Computed values

With r²SCAN, we obtain for an O atom (bonded to 1 In, 1 Ga and 1 Zn; 2.49 Å from the defect) at interstitial H (charge -1; as H on metal; nearest metals In at 1.7 Å, Ga at 2.4 Å, In at 2.6 Å, In at 3.1 Å and In at 3.2 Å) in amorphous InGaZnO4 (remark: not checked against measurements; a learned potential made the glass; usually not the lowest form at this charge; without the cell's charged background, about 0.2 eV higher per unit of positive charge; with the core hole its sign may differ) a ΔE_B(O 1s, initial state) with respect to the pristine-film O average of -0.48 eV and an O 1s binding energy shift in the initial-state approximation, relative to the same atom without the defect of -0.66 eV.
With r2SCAN+rVV10, we obtain for the etch step (*O)2SiF2 + COF2(g) → (*O)SiF3 + *OCOF (COF2 breaking the Si-O back bond) on α-quartz SiO2(0001) slab at a geminal hydroxyl coverage of 9.7 OH/nm² (computational cell spanning 1.44 nm² in the surface plane) (remark: not checked against measurements; other bonds change too) a reaction energy from separated reactants to product at the most favorable site found of 0.17 eV.
With rev-vdW-DF2, we obtain for CHC(O)CHCC(C)CC adsorbed on Ru(10-11) a minimum adsorbate–surface C–Ru distance of 1.98 Å, a minimum adsorbate–surface O–Ru distance of 2.10 Å, a largest C-C bond length inside the adsorbate of 1.46 Å and a d(C–O) in the adsorbate of 1.37 Å.
With HSE06, we obtain for nitrogen at an interstitial site complexed with nitrogen at an interstitial site (N_i–N_i) in monoclinic HfO2 (charge +1, spin 1/2, about C1 symmetry, nucleus: Hf with 7 O at 2.04 to 2.52 Å and 2 N at 2.12 to 2.64 Å, 2.12 Å from the atom with the most spin) (remark: this charge is never the stable one; the isotropic part lacks core polarization) a ¹⁷⁷Hf principal hyperfine coupling constant (smallest in magnitude) of 36.8 MHz, a ¹⁷⁷Hf HFC principal value A_ii (second largest in magnitude) of 37.5 MHz and a largest-magnitude principal value of the ¹⁷⁷Hf hyperfine tensor of 47.8 MHz.